Computed values

Q: What does r²SCAN+rVV10 give for a free-standing (001) slab of tetragonal (P42/nmc) HfO₂ with 6 cation layers (indexed on a 3.6 × 3.6 × 5.2 Å cell, with 1 × (O added as a peroxide) on each face per 25 Å² cell) (remark: not checked against measurements; it may have no barrier to the lower form; only metastable)?
A: The mean d(M–O_2c) on the higher-E_vac face is 2.01 angstrom, the Bader charge averaged over O atoms bound to 2 cations on the face of higher vacuum level is -1.22 e, the mean d(M–O_4c) on the higher-E_vac face is 2.21 angstrom, the Bader charge averaged over O atoms bound to 4 cations on the face of higher vacuum level is -1.32 e, the mean bond length of peroxide O bound to 2 cations (at the face with the higher vacuum level) is 2.20 Å and the mean Bader charge of peroxide O bound to 2 cations (at the face with the higher vacuum level) is -0.69 e.